Simulation summary

Rb2SBr4 (space group I4/mmm) / HSEsol / calculated band-gap energy: 3.06 eV
O8Sr2V3 (space group C2/m) / HSE06 (remark: doubtful: it includes the strain energy of another functional's geometry) / heat of formation: -2.87 eV/atom